{"formula": "zirconium vanadium nitride ZrVN2", "sg": "P-3m1, #164", "case": "point defect Nb_Zr, 1 in every 9, with -4.5% equibiaxial strain parallel to (0001) in the ordered crystal's frame", "xc": "r2SCAN meta-GGA", "average DOS within approximately ±0.4 eV of the Fermi level [states/eV per atom]": 0.501}
{"formula": "intermetallic Ru5Pt3", "sg": "Pmm2, #25", "xc": "AM05", "average DOS within approximately ±0.4 eV of the Fermi level [states/eV per atom]": 1.196}
{"formula": "ordered Ta0.5Nb0.5N", "sg": "P-6, #174", "xc": "r2SCAN meta-GGA", "average DOS within approximately ±0.4 eV of the Fermi level [states/eV per atom]": 0.110}
{"formula": "simple cubic Ge", "sg": "Pm-3m, #221", "case": "point defect N_i^0, 32-atom supercell", "xc": "GFN1-xTB (tight binding)", "average DOS within approximately ±0.4 eV of the Fermi level [states/eV per atom]": 0.497}
{"formula": "calcium tantalum oxide CaTaO3", "sg": "Pm-3m, #221", "case": "point defect V_O^0, 40-atom supercell", "xc": "DFT (PBE)", "average DOS within approximately ±0.4 eV of the Fermi level [states/eV per atom]": 0.198}
{"formula": "lanthanum aluminum germanide LaAl2Ge2", "sg": "P-3m1, #164", "case": "point defect Ge_i^0, 45-atom simulation cell, -1.5% equibiaxial strain parallel to (0001)", "xc": "DFT (PBEsol)", "average DOS within approximately ±0.4 eV of the Fermi level [states/eV per atom]": 0.379}
{"formula": "Hf3InN4", "sg": "Pm-3m", "xc": "DFT (PBE)", "average DOS within approximately ±0.4 eV of the Fermi level [states/eV per atom]": 0.287}
{"formula": "indium lithium oxide InLiO", "sg": "P4/mmm, #123", "case": "point defect F_O, site fraction 1/8", "xc": "vdW-DF-cx", "average DOS within approximately ±0.4 eV of the Fermi level [states/eV per atom]": 0.147}
{"formula": "Ga4In2PSb5", "sg": "Pm, #6", "xc": "DFT (PBE)", "average DOS within approximately ±0.4 eV of the Fermi level [states/eV per atom]": 0.083}
{"formula": "indium gallium aluminum selenide InGa2AlSe6", "sg": "R3, #146", "case": "point defect V_Ga^0 (site 1 of 2), 30-atom supercell", "xc": "PBE+D3", "remark": "doubtful", "average DOS within approximately ±0.4 eV of the Fermi level [states/eV per atom]": 0.416}
{"formula": "Ga2InSbAs2", "sg": "P3m1, #156", "case": "point defect V_Sb^0, 24-atom supercell", "xc": "DFT (PBEsol)", "average DOS within approximately ±0.4 eV of the Fermi level [states/eV per atom]": 0.118}
{"formula": "La2Pt3AuSi4", "sg": "Amm2", "xc": "DFT (PBE)", "average DOS within approximately ±0.4 eV of the Fermi level [states/eV per atom]": 0.397}
{"formula": "intermetallic IrGa3", "sg": "P4_2/mnm, #136", "xc": "SCAN", "average DOS within approximately ±0.4 eV of the Fermi level [states/eV per atom]": 0.123}
{"formula": "intermetallic Na6TlBi", "sg": "R-3m, #166", "case": "point defect V_Na^0 (next to 1 Bi, 10 Na and 3 Tl), 32-atom supercell", "xc": "DFT (PBE)", "average DOS within approximately ±0.4 eV of the Fermi level [states/eV per atom]": 0.407}
{"formula": "Ta5Ge3", "sg": "Fmmm", "case": "Ga substituting for Ge (9-fold site), 1 in 12", "xc": "DFT (PBE)", "average DOS within approximately ±0.4 eV of the Fermi level [states/eV per atom]": 0.349}
{"formula": "ordered Ga0.5Al0.5", "sg": "Aem2, #39", "xc": "optB88-vdW", "average DOS within approximately ±0.4 eV of the Fermi level [states/eV per atom]": 0.209}
{"formula": "theta-TaN", "sg": "P-6m2, #187", "case": "point defect Bi_Ta, site fraction 1/18", "xc": "r2SCAN meta-GGA", "average DOS within approximately ±0.4 eV of the Fermi level [states/eV per atom]": 0.078}
{"formula": "praseodymium titanium oxide PrTiO3", "sg": "R-3c, #167", "xc": "DFT-LDA", "average DOS within approximately ±0.4 eV of the Fermi level [states/eV per atom]": 1.742, "spin polarization ratio near the Fermi energy [%]": 82.58, "largest local spin magnetic moment μ_spin [μ_B]": 2.201, "lab value": "PrTiO3 (phase not stated): ordered moment 1.35 μB (for Pr, 7 K, neutron diffraction)"}
{"formula": "Z-phase CrNbN", "case": "point defect Bi_Nb, doped with 12.5% bismuth", "xc": "r2SCAN meta-GGA", "average DOS within approximately ±0.4 eV of the Fermi level [states/eV per atom]": 0.408}
{"formula": "strontium titanium tantalum oxide Sr2TiTaO6", "sg": "P4/mmm, #123", "case": "point defect V_Sr^0, 30-atom supercell", "xc": "DFT (PBEsol)", "average DOS within approximately ±0.4 eV of the Fermi level [states/eV per atom]": 0.131}
{"formula": "SnHfCdCuO6", "sg": "R3, #146", "xc": "DFT (PBEsol)", "average DOS within approximately ±0.4 eV of the Fermi level [states/eV per atom]": 0.265, "spin polarization ratio near the Fermi energy [%]": -83.42, "largest local spin magnetic moment μ_spin [μ_B]": 0.621}
{"formula": "TiMoN2", "sg": "P3m1", "xc": "WC", "average DOS within approximately ±0.4 eV of the Fermi level [states/eV per atom]": 0.505, "largest local spin magnetic moment μ_spin [μ_B]": 0.000}
{"formula": "Pt6SeS5Te6", "sg": "P31m, #157", "xc": "r2SCAN+D3(BJ)", "average DOS within approximately ±0.4 eV of the Fermi level [states/eV per atom]": 0.358, "ΔH_mix relative to PtSTe (P-3m1) and PtSeTe (P-3m1) [meV/atom]": 0.594}
{"formula": "Mo3Si5C8", "sg": "P3m1, #156", "case": "point defect N_C (site 4 of 8), doped with 12.5% nitrogen", "xc": "DFT-LDA", "average DOS within approximately ±0.4 eV of the Fermi level [states/eV per atom]": 0.419}